Compound, Space group, Case, Method, Result, measured
GeS₂, "I4̄, #82", -, HSE06 hybrid DFT, calculated minimum direct band gap 3.92 eV; D_calc 1.45 g/cm3; energy relative to competing phases 18 meV per atom, "GeS2 (orthorhombic, Fdd2): density 3.01 g/cm³"
ScInN₂, "P3̄m1, #164", without spin polarization, r2SCAN meta-GGA, average volume per atom 12.0 Å³ per atom, -
Li₄Y₃InF₁₆, "P4̄, #81", -, G0W0 with spin-orbit coupling, calculated electronic band gap 10.49 eV, -
AlSn₃Sb₃, "P3m1, #156", -, r2SCAN+rVV10, magnetic moment 0.00 μB per atom, -
Nb₁₀V₁₄InSn₇H₂, "Cmmm, #65", (201) surface, r2SCAN meta-GGA, surface energy per unit area 1.88 J/m^2, -
Be₄N₂Se, "Fd3̄m, #227", -, r2SCAN meta-GGA, D_calc 3.73 g/cm3; energy relative to competing phases 142 meV per atom; cohesive energy 4.90 eV atom⁻¹, -
Ag₃BiCl₇, "Cm, #8", -, rev-vdW-DF2, D_calc 4.44 g/cm3; energy relative to competing phases 47 meV per atom, -
BiTi₁₁N₁₁, "I4/mmm, #139", -, r2SCAN meta-GGA, E_f -1.82 eV atom⁻¹, -
BiRuTaO₇, "Pnma, #62", -, r2SCAN+rVV10, magnetic moment 0.00 μB per atom, -
alpha-PtO₂, "P3̄m1, #164", -, r2SCAN+rVV10, calculated minimum direct band gap 2.32 eV, -
PtSnO₄, "Pmc2₁, #26", -, r2SCAN meta-GGA, average volume per atom 12.3 Å³ per atom, -
AgNbF6, Fm-3m, -, AFQMC on the volume (with the RPA's size correction), V_0 (AFQMC) 20.49 Å³ per atom; relative change in cell volume on going from DFT to auxiliary-field QMC 0.0 %, -
CaIn₃Ge₄, "Pc, #7", -, r2SCAN meta-GGA, average volume per atom 24.8 Å³ per atom, -
As₂Se₃, "Pbcn, #60", -, diffusion Monte Carlo on cohesion (with LDA's fixed nodes), DMC cohesive energy 2.74 eV atom⁻¹, As2Se3 (phase not stated): cohesive energy 2.93 eV per atom (heats of formation)
AgInCr₄Se₈, "F4̄3m, #216", -, r2SCAN meta-GGA, magnetic moment 0.86 μB per atom, -
W3Te, P4/nmm, -, r2SCAN meta-GGA, magnetic moment 0.00 μB per atom, -